* ruthenium metal [P63/mmc, #194], [0001] tensile deformation with full transverse and shear relaxation: r²SCAN (remark: not checked against measurements; in r2SCAN an instability sets in before the peak) engineering tensile strain at peak stress 17.5 %
* aluminium oxide [R-3c, #167], corundum lattice, stretched along [10-1-1] with full lateral and shear relaxation: r²SCAN (remark: not checked against measurements) engineering tensile strain at peak stress 10 %